DFT results

When NiRh3Ga (Cmcm) is calculated with DFT-r2SCAN, the N(EF) is 0.97 per eV per atom.